{"formula": "SnRu", "sg": "Pm-3m, cubic", "case": "(1 1 0)-oriented surface, t_film = 9.0 Å", "xc": "r2SCAN", "nearest-neighbor distance averaged over all atoms [Å]": 2.703, "distance between the top and bottom atomic planes of the slab [Å]": 7.058, "shortest interatomic distance [Å]": 2.650}
{"formula": "Ni2Si", "case": "(100) film, about 8 Å thick, with Co for the outermost Ni", "xc": "PBEsol", "nearest-neighbor distance averaged over all atoms [Å]": 2.243, "height difference Δz between the highest and lowest atoms [Å]": 6.927, "first-neighbor distance from a substitutional site to the film's host atoms [Å]": 2.266}
{"formula": "Nb9Ta2", "sg": "C2/m, monoclinic", "case": "(0 0 1)-oriented surface, t_film = 6.2 Å", "xc": "r2SCAN", "nearest-neighbor distance averaged over all atoms [Å]": 2.699, "distance between the top and bottom atomic planes of the slab [Å]": 5.002, "shortest interatomic distance [Å]": 2.514}
{"formula": "Ga5CoIr6", "sg": "Immm, orthorhombic", "case": "(0 0 1)-oriented surface, t_film = 12.7 Å", "xc": "PBEsol", "nearest-neighbor distance averaged over all atoms [Å]": 2.537, "distance between the top and bottom atomic planes of the slab [Å]": 11.21, "shortest interatomic distance [Å]": 2.483}
{"formula": "Ba4SbBiO", "sg": "I4mm", "case": "(100) surface, 5.2 Å film", "xc": "r2SCAN", "nearest-neighbor distance averaged over all atoms [Å]": 2.908, "distance between the top and bottom atomic planes of the slab [Å]": 4.428, "shortest interatomic distance [Å]": 2.488}
{"formula": "Fr2SnI4", "case": "(100) film, about 12 Å thick (on the ordered crystal's own axes), with Cl for the outermost I", "xc": "PBEsol", "nearest-neighbor distance averaged over all atoms [Å]": 3.149, "height difference Δz between the highest and lowest atoms [Å]": 8.849, "first-neighbor distance from a substitutional site to the film's host atoms [Å]": 2.580}
{"formula": "W2NbS4Te2", "sg": "Cm, monoclinic", "case": "isolated sheet, 2-layer stack", "xc": "r2SCAN+rVV10", "nearest-neighbor distance averaged over all atoms [Å]": 2.486, "height difference Δz between the highest and lowest atoms [Å]": 10.16, "average layer-to-layer distance [Å]": 6.492}
{"formula": "Cu2O3", "sg": "Fdd2, orthorhombic", "case": "(0 1 0)-oriented surface, t_film = 11.9 Å", "xc": "HSE06", "nearest-neighbor distance averaged over all atoms [Å]": 1.781, "distance between the top and bottom atomic planes of the slab [Å]": 10.55, "shortest interatomic distance [Å]": 1.740}
{"formula": "Co2PtNiAl2", "sg": "P4mm", "case": "(110) surface, 3.9 Å film", "xc": "r2SCAN", "nearest-neighbor distance averaged over all atoms [Å]": 2.448, "distance between the top and bottom atomic planes of the slab [Å]": 2.409, "shortest interatomic distance [Å]": 2.357}
{"formula": "Nb4TiGe3", "sg": "I4/mcm, tetragonal", "case": "(1 0 1)-oriented surface, t_film = 6.7 Å", "xc": "r2SCAN", "nearest-neighbor distance averaged over all atoms [Å]": 2.641, "distance between the top and bottom atomic planes of the slab [Å]": 5.436, "shortest interatomic distance [Å]": 2.596}
{"formula": "Cr3V5", "case": "(110)-oriented film, thickness ≈ 8 Å, Ti substituted for the outermost Cr", "xc": "PBEsol", "nearest-neighbor distance averaged over all atoms [Å]": 2.457, "height difference Δz between the highest and lowest atoms [Å]": 6.659, "first-neighbor distance from a substitutional site to the film's host atoms [Å]": 2.538}
{"formula": "ordered Cd0.75Hg0.25Se", "sg": "Pmc21, orthorhombic", "case": "(1 1 0)-oriented surface, t_film = 11.3 Å", "xc": "HSE06", "nearest-neighbor distance averaged over all atoms [Å]": 2.603, "distance between the top and bottom atomic planes of the slab [Å]": 10.79, "shortest interatomic distance [Å]": 2.541}
{"formula": "TaZrHfS6", "sg": "Cm, monoclinic", "case": "isolated sheet, 1L", "xc": "r2SCAN+D3(BJ)", "nearest-neighbor distance averaged over all atoms [Å]": 2.497, "height difference Δz between the highest and lowest atoms [Å]": 2.978, "a [Å]": 3.543, "lattice constant b [Å]": 18.48}
{"formula": "Sc6CN2", "sg": "C2/m, monoclinic", "case": "(1 0 0)-oriented surface, t_film = 13.7 Å", "xc": "r2SCAN", "nearest-neighbor distance averaged over all atoms [Å]": 2.209, "distance between the top and bottom atomic planes of the slab [Å]": 11.54, "shortest interatomic distance [Å]": 2.163}
{"formula": "ordered Sc0.4In0.6N", "sg": "R3m, rhombohedral", "case": "(11-20)-oriented surface, t_film = 5.2 Å", "xc": "HSE06", "nearest-neighbor distance averaged over all atoms [Å]": 2.043, "distance between the top and bottom atomic planes of the slab [Å]": 3.664, "shortest interatomic distance [Å]": 1.976}
{"formula": "PdRb2I6", "sg": "I4/m, tetragonal", "case": "(1 0 1)-oriented surface, t_film = 12.7 Å", "xc": "HSE06", "nearest-neighbor distance averaged over all atoms [Å]": 2.928, "distance between the top and bottom atomic planes of the slab [Å]": 9.868, "shortest interatomic distance [Å]": 2.679}